Calculated properties

According to optB88-vdW//r2SCAN+rVV10, the reaction [C4H9S]* + Hf(OiPr)4 → OiPr* + [C4H9S]Hf(OiPr)3* (Hf(OiPr)4 = tetraisopropoxohafnium) at a full inhibitor layer of butanethiol (bound by BuSH → C4H9S* + ½ H2; 6.1 per nm²) on bare copper(111) (slab cell with a surface area of 1.48 nm²) (remark: not checked against measurements; a product has no bond to the surface, and might desorb; a surface atom is drawn up, over an unknown barrier) has an energy of the adsorbed products relative to the separated reactants of 1.39 eV.

At the ωB97M-V//r2SCAN+rVV10 level, the reaction O-Hf(NEtMe)3* + OH → O-Hf(NEtMe)2(NMeCHMe)* + H2O (hydrogen abstraction by a radical; following O-H* + Hf(NEtMe)4 → O-Hf(NEtMe)3* + HNEtMe; the grafted Hf is bonded to one O and one OH of the surface) on hydroxylated α-cristobalite SiO2(101) with 4.9 single silanols per nm² (lateral cell area of 1.63 nm²) (remark: not checked against measurements) shows a net reaction energy including product desorption, from separated reactants to separated products of -1.21 eV.

At the optB88-vdW//rev-vdW-DF2 level, the reaction H2O* → OH* + H* on Co/Si-terminated CoSi2(110) (remark: not checked against measurements) shows a reaction energy relative to isolated adsorbed species, without coadsorbate interactions of -0.77 eV.

According to RPBE//rev-vdW-DF2, the reaction OH* → H* + O* on Mo/N-terminated β-Mo2N(001) (remark: not checked against measurements) has a reaction energy relative to isolated adsorbed species, without coadsorbate interactions of -0.22 eV.

According to rev-vdW-DF2, scission of surface-bound CH3N(C)CH2CN(CH)CH3 into surface-bound CH3N(C)CH2C and CH3NCH on Ni(111) (remark: not checked against measurements) has a reaction energy relative to isolated adsorbed species, without coadsorbate interactions of -0.71 eV.

At the HSE06-D3(BJ)//r2SCAN+rVV10 level, the etch step *Zn + *OH + HBr(g) → *Zn-Br + H2O(g) (HBr turning OH into H2O) on hydroxylated wurtzite ZnO(0001), with 5.6 bridging OH per nm² (1.08 nm² cell) (remark: not checked against measurements; the polar slab has an unscreened field) shows a reaction energy ΔEr (free reactants → free products) of -1.46 eV, a ΔE on going from isolated reactants to isolated products at the preferred site among those tested of -1.66 eV and a reaction energy before product desorption (relative to isolated reactants) of -2.55 eV.

At the RPBE//r2SCAN+rVV10 level, the ligand transfer F* + BCl3 → Cl* + BFCl2, which hands Cl to a top Al atom (originally bonded to 3 O and 3 F) on surface-fluorinated α-Al2O3(0001), 15.3 F nm⁻² (A = 1.37 nm² per surface cell) (remark: not checked against measurements; a surface atom is also pulled from its site; the product has a lower form) shows a reaction energy ΔE = E(separated products) − E(separated reactants) of 1.42 eV and a reaction energy of the product desorption step of -0.27 eV.

At the r2SCAN+rVV10 level, the reaction Ru(C6H6)(chd) → C12H13Ru* + H* (by C-H scission; Ru(C6H6)(chd) = (benzene)(1,3-cyclohexadiene)ruthenium) on bare ruthenium(0001) (slab cell with a surface area of 1.01 nm²) (remark: not checked against measurements) shows an adsorbed-product state energy with respect to the isolated reactants (with annealing of the surface) of -3.63 eV.

According to optB88-vdW//rev-vdW-DF2, the CHCC* fragmentation step giving CH* + C2* on a θ-CuAl2(001) slab terminated by Al (remark: not checked against measurements; the surface itself rearranges) has a reaction energy relative to isolated adsorbed species, without coadsorbate interactions of -0.11 eV.

At the optB88-vdW//rev-vdW-DF2 level, the reaction AlH2Br* → AlHBr* + H* on Al-terminated γ-TiAl(110) (remark: this method puts whole depositions too far uphill; a bond is so stretched that an adsorbate may be little more than its pieces) shows a reaction energy relative to isolated adsorbed species, without coadsorbate interactions of -0.26 eV.

According to RPBE//rev-vdW-DF2, SiBr2I(ads) → SiBrI(ads) + Br(ads) on Si-terminated Mo3Si(110) (remark: not checked against measurements) has a reaction energy relative to isolated adsorbed species, without coadsorbate interactions of 0.03 eV.

At the r2SCAN+rVV10 level, the reaction C2H3O2* + H2 → AcOH + H* at a full inhibitor layer of acetic acid (bound by AcOH + OH* → C2H3O2* + H2O; 4.5 per nm²) on hydroxylated monoclinic ZrO2(-111), with 4.5 bridging OH per nm² (1.33 nm² cell) (remark: this method missed its lab check on layers' densities and losses) shows an energy of the adsorbed products relative to the separated reactants of 0.94 eV, a net reaction energy with reactants and products at infinite separation of 2.31 eV and a byproduct desorption energy, E_des of 1.37 eV.

At the r2SCAN+rVV10//rev-vdW-DF2 level, the reaction AlHCl2* → AlCl2* + H* on Al/Co-terminated CoAl(110) (remark: this method puts whole depositions too far uphill; the slab's lower magnetic state isn't used) shows a reaction energy relative to isolated adsorbed species, without coadsorbate interactions of -0.23 eV.

At the rev-vdW-DF2 level, the step in which adsorbed CH3C(O)CHCCHC and adsorbed O react to give adsorbed CH2C(O)CHCCHC and adsorbed OH on Ir(111) (remark: not checked against measurements) shows a reaction energy relative to isolated adsorbed species, without coadsorbate interactions of 0.11 eV.

According to RPBE//rev-vdW-DF2, the dissociation of adsorbed PH3 into adsorbed PH2 and H on the Al/Ir-terminated IrAl(110) surface (remark: not checked against measurements) has a reaction energy relative to isolated adsorbed species, without coadsorbate interactions of -0.73 eV.

At the r2SCAN+rVV10//rev-vdW-DF2 level, the dissociation of adsorbed SiCH₃ into adsorbed CH₃ and Si on W(110) (remark: not checked against measurements) shows a reaction energy relative to isolated adsorbed species, without coadsorbate interactions of -0.08 eV.

According to rev-vdW-DF2//r2SCAN+rVV10, the reaction C2H3O2* + H* → AcOH at a full inhibitor layer of acetic acid (bound by AcOH + OH* → C2H3O2* + H2O; 3.4 per nm²) on amorphous WO3 with 4.1 OH/nm² (model of the native oxide on W) (slab cell with a surface area of 1.46 nm²) (remark: r2SCAN+rVV10 missed its lab check on layers' densities and losses; one patch of a glass that a learned potential made) has a reaction energy excluding product desorption of 0.63 eV, a reaction energy ΔE, products fully separated of 1.29 eV and a byproduct desorption energy, E_des of 0.66 eV.

At the r2SCAN+rVV10//rev-vdW-DF2 level, the elementary step NbI5(ads) + Si(ads) → NbI4(ads) + SiI(ads) on the Si-terminated (10-12) surface of NbSi2 (remark: this method puts whole depositions too far uphill; the surface itself rearranges; a pose with a barely broken bond is lower) shows a reaction energy relative to isolated adsorbed species, without coadsorbate interactions of -1.60 eV.

According to rev-vdW-DF2//r2SCAN+rVV10, the reaction [C6H5N]H* + MoCl5 → [C6H5N]MoCl4* + HCl at a full inhibitor layer of aniline (bound by aniline → C6H6N* + H*; 1.7 per nm²), less one molecule per cell, on bare amorphous HfO2 (1.19 nm² cell) (remark: not checked against measurements; one patch of a glass that a learned potential made; other bonds change too; the reference layer relaxed to a lower form) has an energy of the adsorbed products relative to the separated reactants of -2.81 eV and a net reaction energy with reactants and products at infinite separation of -1.84 eV.

At the r2SCAN on r2SCAN+rVV10 geometries level, the reaction Ga-O + H2 → Ga-H + H-O of one molecule with one Ga-O bond in amorphous InGaZnO4 network (lowest value found among bonds of this type) (remark: the same calculation in r2SCAN+rVV10 missed its lab check on reaction energies; a learned potential made the glass; the search is unsure in glasses with a metal; reducing the cations instead may be far more favourable) shows a reaction energy ΔE referenced to the isolated molecule and the bare glass, negative if favorable of -0.04 eV.

According to optB88-vdW//rev-vdW-DF2, the reaction cyclo[CH(SiCl3)CHCHCHCH]* → cyclo[CH(SiCl2)CHCHCHCH]* + Cl* on Ni/Si-terminated NiSi(010) (axes b < a < c) (remark: not checked against measurements) has a reaction energy relative to isolated adsorbed species, without coadsorbate interactions of -0.92 eV.

According to r2SCAN+rVV10, the reaction H* + H* → H2(g) (recombinative desorption) at neighbouring atoms of two dimers in one row (Ge-H and Ge-H) on H-covered Ge(001) 2×1 with one Sn atom bonded to the first atom as its dimer partner (lateral cell area of 2.56 nm²) (remark: not checked against measurements) has an E_rxn to fully separated products of 1.59 eV, an energy change of reaction up to the adsorbed products of 1.52 eV and an E_des (product) of 0.07 eV.

According to r2SCAN+rVV10//rev-vdW-DF2, SiBr3Cl* → SiBr3* + Cl* on Si-terminated TiSi(210) (b < c < a) (remark: not checked against measurements) has a reaction energy relative to isolated adsorbed species, without coadsorbate interactions of -1.78 eV.

At the optB88-vdW//rev-vdW-DF2 level, the reaction CH2CHCHCHO* + O* → CH2CHCHCO* + OH* on Rh(211) (remark: not checked against measurements) shows a reaction energy relative to isolated adsorbed species, without coadsorbate interactions of 0.09 eV.

According to RPBE//rev-vdW-DF2, the reaction Ti(NH3)Br* → Ti(NH2)Br* + H* on N/Ti-terminated TiN(100) (remark: this method puts whole depositions too far uphill) has a reaction energy relative to isolated adsorbed species, without coadsorbate interactions of -0.64 eV.

At the r2SCAN+rVV10 level, the reaction N-H* + Hf(NMe2)4 → N-Hf(NMe2)3* + HNMe2 (Hf(NMe2)4 = tetrakis(dimethylamido)hafnium) at a full inhibitor layer of trichloro(propyl)silane (bound by Si(nPr)Cl3 + H* → SiC3H7Cl2* + HCl; 2.6 per nm²) on amorphous Si3N4 with 4.3 NH2 and 4.3 NH per nm² (1.16 nm² cell) (remark: not checked against measurements; its edge-sharing tetrahedra may be unusually reactive; one patch of a glass that a learned potential made; the slab has a lower form) shows an energy of the adsorbed products relative to the separated reactants of 1.09 eV.

At the r2SCAN+rVV10//rev-vdW-DF2 level, the reaction C2H4* → 2 CH2* on Si/Ti-terminated Ti5Si3(0001) (remark: not checked against measurements; run without spin, with rev-vdW-DF2's change with spin added; the program warned about an electronic state) shows a reaction energy relative to isolated adsorbed species, without coadsorbate interactions of -0.52 eV.

According to optB88-vdW//r2SCAN+rVV10, the reaction Mo(PhEt)2 → C16H19Mo* + H* (by C-H scission; Mo(PhEt)2 = bis(ethylbenzene)molybdenum) at a full inhibitor layer of ethanol (bound by EtOH → C2H5O* + ½ H2; 5.9 per nm²), less one molecule per cell, on bare Mo(110) (1.54 nm² cell) (remark: not checked against measurements; the inhibitors move aside, over an unknown barrier; the reference layer relaxed to a lower form) has an energy of the adsorbed products relative to the separated reactants of -0.83 eV.

According to rev-vdW-DF2, the reaction SiBr3I* → SiBr2I* + Br* on Si-terminated ZrSi2(021) (axes c < a < b) (remark: not checked against measurements) has a reaction energy relative to isolated adsorbed species, without coadsorbate interactions of -1.73 eV.

At the HSE06-D3(BJ)//r2SCAN+rVV10 with a CCSD(T) cluster correction level, the reaction H(g) + H* → H2(g) (abstraction by a radical) at a surface Ge atom on H-covered Ge(001)-2×1 (2.56 nm² cell) (remark: not checked against measurements) shows a net reaction energy including product desorption, from separated reactants to separated products of -1.43 eV, an energy of the adsorbed products relative to the separated reactants, before desorption of -1.46 eV and an E_des (product) of 0.03 eV.

According to r2SCAN+rVV10//rev-vdW-DF2, the Si3H8* + Cl* -> SiH3SiH2SiH2* + HCl* step on the Ru/Si-terminated CsCl-type RuSi(110) slab (remark: not checked against measurements; an adsorbate has partly split) has a reaction energy relative to isolated adsorbed species, without coadsorbate interactions of 0.97 eV.

At the rev-vdW-DF2 level, the reaction AlH(N(CH3)2)* → Al(N(CH3)2)* + H* on Al-terminated Al3Ta(110) (remark: this method puts whole depositions too far uphill) shows a reaction energy relative to isolated adsorbed species, without coadsorbate interactions of 0.77 eV.